First-principles data

crystal; space group; system; method; remark; result
ruthenium; -; Mg_Ru–v_Ru pair, most stable configuration on the diffusion path; GGA-PBEsol; "a rival form or path lies close; this method missed its lab check"; Ω_rel -1.3 Å^3
elementary step SiCl3N(CH3)2* + * → N(CH3)2* + SiCl3* on Si-terminated NbSi2(10-12); -; -; harmonic transition-state theory on RPBE//rev-vdW-DF2; -; "lg(k_rev/s⁻¹) at 300 °C, site-normalised, unit coverages -5.8; log10 of the reactive sticking coefficient at 300 °C -23.3"
gas-phase dissociation Fe(CO)4(SMe2)⁻ (in loosely held pieces) → Fe(CO)4⁻ + Me2S; -; -; ωB97M-V//ωB97X-D3(BJ); "not checked against measurements; the double hybrid and the other functionals disagree"; dissociation energy D_0 0.27 eV
cleavage of the SeH–NCO bond in gas-phase SeH(NCO); -; -; B2GP-PLYP-D3(BJ)//ωB97X-D3(BJ); not checked against measurements; bond dissociation energy (BDE) at 0 K 2.54 eV
[In(OH)3(H2O)3](aq); -; six-coordinate octahedral, total spin 0; ωB97M-V/SMD//B3LYP-D4 with 12 explicit outer waters; -; average total IAO charge on the outer-sphere water molecules -0.08 e
amorphous SiOₓ (x = 1.75) containing one interstitial Cu atom; -; defect charge 0, energetically preferred site of each cell, arithmetic mean over cells; r²SCAN; "not checked against measurements; the glass is a bond-switching model"; "formation energy with μ_Cu = E(bulk Cu) 3.20 eV; solution energy relative to a free Cu atom -0.69 eV"
NMe3 adsorbed on Si(100)-(2×1), with one Cl on each dimer atom; -; associative (non-dissociative) adsorption at 0.85 nm⁻²; r2SCAN+rVV10; not checked against measurements; E_slab+ads − E_slab − E_ads,free -0.28 eV
the gas-phase dissociative electron attachment e⁻ + BH3 → BH2⁻ + H; -; -; CCSD(T)//ωB97X-D3(BJ); "not checked against measurements; a ground state's spin is unsure"; thermochemical threshold at 0 K 4.22 eV
La_Hf defect at the head-to-tail 90° (011) domain wall in Pca21 HfO2; -; b↔c twin (a,c,b), q = -1, defect at (0, 0, 0) of nonpolar parent cell, DW area 74 Å²/defect, O stays in its cation tetrahedron on DW motion; r2SCAN on r2SCAN+rVV10 geometries; not checked against measurements; pristine-wall migration barrier for the same area of wall 0.064 eV
dissociation equilibrium [La(OH)(H2O)7]²⁺ ⇄ H⁺ + [La(OH)2(H2O)5]⁺ + H2O in aqueous medium; -; -; LC-ωPBE-D3(BJ)/SMD//B3LYP-D4 with no outer waters and a literature proton hydration energy; "the same calculation in ωB97M-V/SMD missed its lab check; the method's mean absolute error on like measurements is 4.1 log units"; negative base-10 logarithm of the acid dissociation constant at 25 °C 14.4
the reaction Si2H6* → 2 SiH3* on Ni/Si-terminated NiSi(111) precovered with 2.6 Si per nm²; -; 1.16 nm² cell; r2SCAN+rVV10//rev-vdW-DF2; not checked against measurements; reaction energy with each species adsorbed separately -1.15 eV
rhodium aluminide; Pm-3m; off-center substitutional C at the Rh site; r2SCAN + defect scattering theory; "not checked against measurements; may not be converged with the cell's size"; dilute-limit defect resistivity per at.% 36.6 μΩ cm per at.%
amorphous InGaZnO_x (In/Ga/Zn molar ratio 2/2/1); -; O atom (bonded to 1 In and 2 Ga at 1.82 to 2.05 Å), quenched structure 3, no defects; LAK on r2SCAN geometries; "such values missed their lab check; a learned potential made the glass"; C_Q(¹⁷O) 4.74 MHz
electron-impact ion-pair formation from gas-phase Ti(GeH3)Cl3 giving rearranged Ti(GeH3)Cl2⁺ and Cl⁻; -; -; r2SCAN-D4//ωB97X-D3(BJ); "not checked against measurements; a ground state's spin is unsure"; thermochemical threshold at 0 K 8.53 eV
amorphous InGaZnO4 (cooled at 270 K/ps); -; "Zn atom (bonded to 5 O; 3.39 Å from the defect) at an O vacancy holding one H (charge +1; as H on metal; the missing O was bonded to 2 In, 1 Ga and 1 Zn; nearest metals Ga at 1.8 Å, Zn at 2.2 Å, In at 2.6 Å, In at 2.8 Å and Ga at 3.3 Å)"; r²SCAN; "not checked against measurements; a learned potential made the glass; without the cell's charged background, about 0.2 eV higher per unit of positive charge; with the core hole its sign may differ"; "initial-state contribution to the Zn 1s binding energy shift from the average over Zn atoms in the defect-free film 0.09 eV; Zn 1s BE shift (initial state only, same atom, defective minus pristine) 0.18 eV"
amorphous-phase Si2N2O; -; reaction Si-O + HCl → Si-Cl + H-O of one molecule with one Si-O bond, one representative site, d(Si–O) = 1.6 Å, ∠Si–O–Si = 145°, attacked Si bound to 3 O + 1 N, leaving O to 2 Si; rev-vdW-DF2 on r2SCAN+rVV10 geometries; "barely checked against measurements; a learned potential made the glass; other bonds change too; probably about 0.2 eV too low, to judge by coupled cluster on molecules; the attacked bond doesn't fully break"; "ETS (vs. free gas + empty glass) 3.13 eV; transition-state energy above the molecule's lowest state beside the bond 1.16 eV"